Calculations on Sr6MgNiAg4 (space group Amm2) with DFT-r2SCAN yield a volume of 31.8 Å³/atom.
With DFT-r2SCAN, we obtain for CaCo2O4 (space group P21/m) a volume of 10.7 Å³/atom.